First-principles data

monoclinic In2BaO4 (space group P21/m), small electron polaron / r²SCAN (remark: no self-trapped carrier was found) / self-trapping energy: 0.00 eV